DFT results

r2SCAN predicts that Cs₂CO₃ (Pnma) (remark: elastically unstable) has a stiffness coefficient c44 of 15.1 GPa, a stiffness coefficient c55 of 4.4 GPa and a stiffness coefficient c66 of -7.2 GPa.